Calculated properties

We ran r2SCAN on RbTl$_3$(IO$_3$)$_6$ (No. 2) and found that its shear modulus μ is 16 GPa and its Young's modulus is 40 GPa. When Nd$_5$Bi$_3$ (No. 193) is calculated with r2SCAN, the shear modulus μ is 30 GPa and the Young's modulus is 77 GPa.